DFT results

1. CdF₂ (Pnma, orthorhombic), constrained to the CaF₂ lattice: RS-DDH calculated band gap 6.38 eV [experiment: unstrained CdF2 (cubic fluorite, Fm-3m): band gap 8.0 eV]